Computed values

formula & system & method & remark & wavenumber of the soft transverse optical phonon polarised along a [cm-1] & soft-mode wavenumber along b [cm-1] & soft-mode frequency along the c axis [cm-1] & soft-mode fraction of the ionic dielectric tensor component ε_ion,aa & soft-mode fraction of the ionic dielectric constant along b & fraction of the c-axis ionic permittivity due to the soft mode \\
\hline
anatase TiO2 & (100) film at 0% biaxial strain, space group I41/amd, the ideal anatase cell's axes & DFT-LDA & the same calculation in r2SCAN+rVV10 missed its lab check; r2SCAN+rVV10 missed a lab check of how strain shifts anatase's soft mode & 240 & 240 & 347 & 0.76 & 0.76 & 1 \\
anatase-phase TiO₂ with 1 Ti replaced by Al and 1 O replaced by F in a cell of 8 formula units & lowest arrangement found, stress-free, space group Cm, the ideal anatase cell's axes a ≤ b & DFT (PBEsol) & the same calculation in r2SCAN+rVV10 missed its lab check & 144 & 186 & 238 & 0.20 & 0.14 & 0.15 \\
Be-substituted rocksalt MgO (1 Be_Mg per 16-f.u. cell) & (111) film at +2% biaxial strain, space group Cm, pseudocubic axes a ≤ b ≤ c & DFT (PBEsol) & the same calculation in r2SCAN+rVV10 missed its lab check; r2SCAN+rVV10 missed a lab check of how strain shifts anatase's soft mode & 348 & 348 & 348 & 0.19 & 0.17 & 0.17 \\
rock-salt MgO with 8 Be for Mg in 16 formula units & lowest arrangement found, stress-free, space group P1, pseudocubic axes a ≤ b ≤ c & DFT-LDA & the same calculation in r2SCAN+rVV10 missed its lab check; the rock-salt cell is probably only metastable; the rock-salt cell is far from its ideal form & 212 & 140 & 223 & 0.10 & 0.16 & 0.08 \\
perovskite SrTiO₃ with 1 Bi_Sr and 1 Li_Sr substitutions in 8 formula units & lowest arrangement found, stress-free, space group P4mm, pseudocubic axes a ≤ b ≤ c & r²SCAN+rVV10 & this method missed its lab check; the cell is polar, so this may be a frozen ferroelectric's response; omits the quantum motion that keeps real SrTiO3 non-polar & 122 & 122 & 158 & 0.12 & 0.12 & 0.26 \\
SrSnO₃ crystallized in a perovskite lattice & (001) film at +1% biaxial strain, space group Pnma, pseudocubic axes a ≤ b & DFT-LDA & the same calculation in r2SCAN+rVV10 missed its lab check; r2SCAN+rVV10 missed a lab check of how strain shifts anatase's soft mode & 154 & 154 & 142 & 0.13 & 0.13 & 0.34 \\
anatase TiO₂/SnO₂ (001) superlattice & 3 and 1 cation planes in turn, stress-free, space group P-4m2, the ideal anatase cell's axes a ≤ b & DFT (PBEsol) & the same calculation in r2SCAN+rVV10 missed its lab check & 101 & 101 & 337 & 0.31 & 0.31 & 0.32 \\
Ba-site-substituted BaTiO₃ in the perovskite structure (1 Ca per 8 f.u.) & stress-free, space group R3m, pseudocubic axes a ≤ b ≤ c & r²SCAN+rVV10 & this method missed its lab check; functionals give different space groups; the cell is polar, so this may be a frozen ferroelectric's response & 77 & 77 & 77 & 0.28 & 0.28 & 0.28 \\